DFT results

Q: What does PBEsol give for Hg substituting for Cu in orthorhombic CuAuO (space group Cmme) (sublattice concentration 1/8) (remark: doubtful)?
A: The lattice constant a is 6.683 Å, the mean distance from the doped site to its 2 nearest neighbours is 2.380 Å and the change in volume per atom is 2.300 %.

Q: What does PBEsol give for tetragonal CdNi2O4 (space group I41/a)?
A: The lattice constant a is 6.056 Å and the lattice constant c is 8.220 Å.